Pt5Pr (P6/mmm) | DFT-r2SCAN | unscreened Drude plasma energy 5.20 eV | minimum unscreened plasma energy over polarizations 4.57 eV | lowest plasmon energy 9.50 eV | plasmonic figure of merit −ε′/ε″ at 633 nm 0.30 | solar absorptance of an opaque sample 34 % | visible light transmittance of a 10 nm film 19 %
Sn2Zn2K3Rb (Pm) | r2SCAN+SOC | spin splitting ΔEVB 0.00 meV | energy separation of the spin-split conduction bands 4 meV
NiCoAs (P4/nmm) | DFT-r2SCAN | mean net atomic charge of Co from Bader analysis 0.36 e | mean net atomic charge of Ni from Bader analysis 0.05 e | mean net atomic charge of As from Bader analysis -0.41 e
InPbNaF6 (P42nm) | r2SCAN shifted to the HSE06 gap | refractive index at 589 nm (E ⊥ c) 1.56 | refractive index along the c axis at 589 nm 1.59